Computed values

[Cu(S2O3)(H2O)3] species in an aqueous medium, square pyramidal, doublet, ligand bound by 1 S and 1 sulfuryl O; ligand, in any protonation state: thiosulfate | B3LYP-D4/C-PCM with no outer waters | O-H bond length of the most positive H 0.972 Å | zero-point energy 231.4 kJ/mol | coordination number of Cu 5
[Cu(C4H5NO4)(H2O)]- in aqueous media, T-shaped, singlet, ligand bound by 1 amine N and 1 carboxyl O; ligand, in any protonation state: L-aspartate | B3LYP-D4/C-PCM with no outer waters | O-H bond length of the most positive H 0.971 Å | zero-point energy 327.2 kJ/mol | coordination number of Cu 3
aqueous [WO2(O2)(OH)]⁻, roughly trigonal bipyramidal, singlet, ligand bound by 2 O; ligand, in any protonation state: peroxide | B3LYP-D4/C-PCM with no outer waters | O-H bond length of the most positive H 0.970 Å | zero-point energy 62.5 kJ/mol | coordination number of W 5
[Ni(C3H2O4)(OH)(H2O)3]- in aqueous media, octahedral, triplet, ligand bound by 2 carboxyl O; ligand, in any protonation state: malonate | B3LYP-D4/C-PCM with no outer waters | O-H bond length of the most positive H 0.971 Å | zero-point energy 366.8 kJ/mol | coordination number of Ni 6
[SnCl2(OH)2(H2O)2] species in an aqueous medium, octahedral, singlet | B3LYP-D4/C-PCM with no outer waters | O-H bond length of the most positive H 0.974 Å | zero-point energy 202.7 kJ/mol | coordination number of Sn 6
[Mo(OH)5(H2O)]- in aqueous media, distorted octahedral, triplet | B3LYP-D4/C-PCM with no outer waters | O-H bond length of the most positive H 0.971 Å | zero-point energy 231.7 kJ/mol | coordination number of Mo 6
[RuOF4(OH)]- in aqueous media, octahedral, singlet | B3LYP-D4/C-PCM with no outer waters | O-H bond length of the most positive H 0.978 Å | zero-point energy 67.2 kJ/mol | coordination number of Ru 6
dication [Fe(C6H4NO2)(H2O)4]²⁺ in water, octahedral, sextet, ligand bound by 1 carboxyl O and 1 ring N; ligand, in any protonation state: picolinate | B3LYP-D4/C-PCM with no outer waters | O-H bond length of the most positive H 0.973 Å | zero-point energy 507.5 kJ/mol | coordination number of Fe 6